Calculated properties

When InCdNaCl₆ (#163) is calculated with r2SCAN+rVV10, the energy spacing of the two uppermost valence bands is 0.00 eV.
We ran DFT (r2SCAN) on TaMg₂AcN₄ (#31) and found that its energy spacing of the two uppermost valence bands is 0.00 eV.
When NaTlI2 (R-3m) is calculated with r2SCAN+rVV10, the energy spacing of the two uppermost valence bands is 0.87 eV.
We ran DFT (r2SCAN) on AlPtMnTi (#216) and found that its energy spacing of the two uppermost valence bands is 0.00 eV.
When BiVO₄ (bismuth vanadium tetraoxide) (#60) is calculated with DFT (r2SCAN), the energy spacing of the two uppermost valence bands is 0.00 eV.
When RbAgZnTe2 (Cmme) is calculated with r2SCAN+rVV10, the energy spacing of the two uppermost valence bands is 0.22 eV.
When CdMg₂S₃ (#43) is calculated with DFT (r2SCAN), the energy spacing of the two uppermost valence bands is 0.00 eV.
When AuNaI₂ (#166) is calculated with r2SCAN+rVV10, the energy spacing of the two uppermost valence bands is 0.00 eV.
When In₂SrBaCl₆ (#146) is calculated with r2SCAN+rVV10, the energy spacing of the two uppermost valence bands is 0.09 eV.
When Rb₈HBr₃Cl₄ (#166) is calculated with r2SCAN+rVV10, the energy spacing of the two uppermost valence bands is 1.75 eV.
We ran r2SCAN+rVV10 on C₁₅H₁₆N₄O (#2) and found that its energy spacing of the two uppermost valence bands is 0.02 eV.
We ran DFT (r2SCAN) on TaRhSr₂O₆ (#87) and found that its energy spacing of the two uppermost valence bands is 0.00 eV.